| compound | symmetry | case | method | result |
|---|---|---|---|---|
| Sc3Ir2 | I4/mmm | - | r2SCAN, with independent particles | film's extinction coefficient k at 193 nm 2.36; film's refractive index n at 193 nm 1.23 |
| Ba3Zr2O7 | I4/mmm | (001) surface | DFT (r2SCAN) | ionization energy 4.04 eV |
| Ag₂CdGeTe₄ | #121 | (102)-oriented surface | DFT (r2SCAN) | surface energy 0.29 J/m2 |
| Ta₅W₄ | #139 | - | r2SCAN+rVV10 | width of the hyperbolic range of photon energy 0.00 eV; chroma C* 2; lightness L* 78; redness a* 0.00; yellowness b* 2; least plasma energy over polarisations 5.50 eV |
| CuZn₂GaTe₄ | #121 | - | HISS | calculated band gap by HISS 2.06 eV; calculated excess of the least direct gap over the band gap by HISS 0.08 eV |
| Li₂SiSe₃ | #9 | (100)-oriented surface | r2SCAN+rVV10 | surface energy 0.51 J/m2 |
| Y₂VO₅ | #15 | - | hybrid DFT (HSE06) | free path beyond which half of the heat is carried at 300 K by the Boltzmann equation in HSE06 19.2 nm; share of the heat-carrying phonons' scattering that is by four-phonon collisions at 300 K by the Boltzmann equation in HSE06 6.1 % |
| MgIrSb | #216 | - | DFT (r2SCAN) | spin polarisation of the current, negative for the minority spin 0.00 %; lowest plasma frequency of any direction 6.56 eV; highest plasma frequency of any direction 6.56 eV; resistivity times mean free path 9.1 10⁻¹⁶ Ω m²; resistivity times mean free path, along the best axis 9.1 10⁻¹⁶ Ω m²; resistivity times mean free path, along the worst axis 9.1 10⁻¹⁶ Ω m² |
| RhSi₂ | #225 | - | anisotropic Eliashberg theory in PBEsol | superconducting temperature by anisotropic Eliashberg theory 4.3 K |
| Y₃ScO₆ | #206 | - | hybrid DFT (HSE06) | calculated band gap 5.37 eV |
| BaCdO₂ | #62 | - | r2SCANh, of the electrons alone, at long wavelengths | birefringence 0.018; refractive index 2.089 |
| Y5Mo2O12 | C2 | - | r2SCAN+U | largest atomic moment 0.71 μB; magnetisation 0.05 T; lead of parallel spins over the best other order 116 meV per magnetic atom |
| Mg₃WO₆ | #148 | temperature: 300 | Boltzmann equation in the hybrid HSE06 | mean lattice thermal conductivity at 300 K by the Boltzmann equation in HSE06 3.04 W/(m K); lattice thermal conductivity in its worst direction at 300 K by the Boltzmann equation in HSE06 2.81 W/(m K); ratio of the best direction's lattice thermal conductivity to the worst's at 300 K by the Boltzmann equation in HSE06 1.12; mean width of the phonons, as a share of their frequency, at 300 K by the Boltzmann equation in HSE06 4.70 %; share of the lattice thermal conductivity that is tunnelling between modes at 300 K by the Boltzmann equation in HSE06 27.04 % |
| ZrPt₂Cu | #59 | - | DFT (r2SCAN) | net magnetic moment 0.00 μB/atom |
| chalcopyrite AgInTe₂ | - | - | strained cells' levels (r2SCAN, without spin-orbit coupling) | electrons' deformation potential 5.3 eV |
| TcAlSi | #107 | - | r2SCAN+rVV10 | shear modulus 171 GPa; Young's modulus 402 GPa |
| Cd₃BeO₄ | #31 | - | DFT (r2SCAN) | bulk modulus 129 GPa |
| Mn₂CoGe | #44 | - | DFT (r2SCAN) | bulk modulus 115 GPa |
| Ag₂HgGeTeSe₃ | #1 | - | r2SCAN+rVV10 | volume 26.6 Å³/atom |
| TbAgSb₂ | #129 | - | DFT (r2SCAN) | volume 24.6 Å³/atom |
| Pr₄Mg₅Ge₆ | #36 | - | DFT (r2SCAN) | free path beyond which half of the heat is carried at 300 K by the Boltzmann equation in r2SCAN 59.7 nm; share of the heat-carrying phonons' scattering that is by four-phonon collisions at 300 K by the Boltzmann equation in r2SCAN 3.6 % |
| BaGa2As2O7 | R32 | - | HSE06 with spin-orbit coupling where it matters, over all directions | mean electron effective mass 1.86 m_e |
| Ti₄ZnN₂ | #63 | - | DFT (r2SCAN) | phonon-limited resistivity at 300 K along the best direction 18.63 μΩ cm |
| MnReF6 | R-3 | - | r2SCAN+U | bulk modulus 17 GPa |
| MoOF₃ | #14 | - | DFT (r2SCAN) | bulk modulus 15 GPa |
| AgCuCdSiTe₄ | #82 | (112)-oriented surface | r2SCAN+rVV10 | surface energy 0.55 J/m2 |
| Gd₂Ni₇ | #166 | - | r2SCAN, quasi-harmonic to first order | mean linear thermal expansion at 300 K by r2SCAN 11.11 10⁻⁶/K; mean linear thermal expansion from 300 to 1000 K by r2SCAN 11.8 10⁻⁶/K; mean Grüneisen parameter at 300 K by r2SCAN 1.67; thermal pressure coefficient at 300 K by r2SCAN 4.74 MPa/K |
| Cu₆MnNbSe₈ | #216 | - | DFT (r2SCAN) | volume 22.4 Å³/atom |
| KTa₂Se₄ | #6 | - | r2SCAN+rVV10 | largest atomic moment 0.19 μB; magnetisation 0.00 T; size of the spin polarisation at Fermi level 0.00 %; lead of parallel spins over the best other order -7 meV per magnetic atom |
| PrPdH₄ | #63 | - | Boltzmann equation in r2SCAN | mean width of the phonons, as a share of their frequency, at 300 K by the Boltzmann equation in r2SCAN 9.90 % |
| YNiGa4 | Cmcm | - | DFT (r2SCAN) | spin polarisation of the current, negative for the minority spin 0.00 %; lowest plasma frequency of any direction 3.59 eV; highest plasma frequency of any direction 5.45 eV; resistivity times mean free path 16.3 10⁻¹⁶ Ω m²; resistivity times mean free path, along the best axis 13.2 10⁻¹⁶ Ω m²; resistivity times mean free path, along the worst axis 25.4 10⁻¹⁶ Ω m² |
| LaZnGe₂ | #11 | (112̄)-oriented surface | DFT (r2SCAN) | work function 3.87 eV |